Q: What does HSE06 hybrid DFT give for the (0 1 0) surface of RbNTeO<sub>3</sub>F<sub>4</sub> (space group P-1, no. 2) (outermost layer F, subsurface F and O, from the bulk band edges)?
A: The VBM depth below vacuum is 8.5 eV.

Task: estimate the r2SCAN+U result for the (0 1 0) surface of AgMgNiF<sub>6</sub> (space group C2/c, no. 15) (outermost layer Mg, subsurface 2 F and NiF<sub>2</sub>, from the bulk band edges).
Answer: VBM depth below vacuum 6.8 eV

Q: What does r2SCAN meta-GGA give for the (010) surface of CuAlSeS (space group Cc) (ending in Cu over AlSeS, from the bulk band edges)?
A: The VBM depth below vacuum is 5.5 eV.

Task: estimate the r2SCAN+rVV10 result for the (001) surface of Ag2Ga2Te3S (space group C2) (ending in half a plane of Te over Ag, from the bulk band edges).
Answer: VBM depth below vacuum 5.7 eV

Task: estimate the HSE06 hybrid DFT result for the (0 1 0) surface of Sr(AsF<sub>6</sub>)F (space group P-1, no. 2) (outermost layer F, subsurface F, from the bulk band edges).
Answer: VBM depth below vacuum 10.7 eV

Q: What does r2SCAN+rVV10 give for the (001) surface of VO3 (space group C2/m) (ending in 2 O over 2 V, from the bulk band edges)?
A: The VBM depth below vacuum is 7.6 eV.

Q: What does HSE06 hybrid DFT give for the (0 1 0) surface of monoclinic NdNbO<sub>4</sub> (outermost layer 2 O, subsurface Nd, from the bulk band edges) (remark: 4f levels left out)?
A: The VBM depth below vacuum is 8.1 eV.

Task: estimate the HSE06 hybrid DFT result for the (1 0 1) surface of Zn<sub>3</sub>TeSe<sub>2</sub> (space group Cc, no. 9) (outermost layer Zn, subsurface ZnTeSe<sub>2</sub>, from the bulk band edges).
Answer: VBM depth below vacuum 5.9 eV

Task: estimate the HSE06 hybrid DFT result for the (1 1 0) surface of Li<sub>4</sub>Al<sub>3</sub>Ge<sub>3</sub>O<sub>12</sub>Br sodalite (outermost layer half a layer of AlGe, subsurface 2 O, from the bulk band edges).
Answer: VBM depth below vacuum 7.8 eV

Task: estimate the r2SCAN+rVV10 result for the (0 0 1) surface of ordered ZnTe<sub>0.5</sub>Se<sub>0.5</sub> (space group P-4m2, no. 115) (outermost layer half a layer of Zn, subsurface Te, from the bulk band edges).
Answer: VBM depth below vacuum 5.2 eV

Q: What does r2SCAN meta-GGA give for the (10-11) surface of MgRh<sub>2</sub>SnO<sub>6</sub> (space group R3, no. 146) (outermost layer half a layer of O, subsurface Mg, O and O, from the bulk band edges)?
A: The VBM depth below vacuum is 4.9 eV.

Task: estimate the HSE06 hybrid DFT result for the (1 1 0) surface of Y<sub>3</sub>ScO<sub>6</sub> (space group Ia-3, no. 206) (outermost layer YO<sub>3</sub>, subsurface 2 Y, from the bulk band edges).
Answer: VBM depth below vacuum 5.5 eV

Q: What does HSE06 hybrid DFT give for the (011) surface of Ba2Cd(HPO4)2(H2PO4)2 (space group P21/c) (ending in BaHO2 over HO, from the bulk band edges)?
A: The VBM depth below vacuum is 7.7 eV.

Q: What does HSE06 hybrid DFT give for the (0 0 1) surface of Ti<sub>2</sub>Pt<sub>2</sub>GaBi (space group I-42d, no. 122) (outermost layer half a layer of Pt, subsurface Ti, from the bulk band edges)?
A: The VBM depth below vacuum is 4.7 eV.

Q: What does r2SCAN+U give for the (1 1 0) surface of Rb<sub>2</sub>NaMoF<sub>6</sub> (space group Fm-3m, no. 225) (outermost layer 2 F, subsurface Rb<sub>2</sub>NaMoF<sub>2</sub>, from the bulk band edges)?
A: The VBM depth below vacuum is 5.9 eV.

Q: What does HSE06 hybrid DFT give for the (11-1) surface of SrY2RhO6 (space group P21/c) (ending in O over Y2O and O, from the bulk band edges)?
A: The VBM depth below vacuum is 4.1 eV.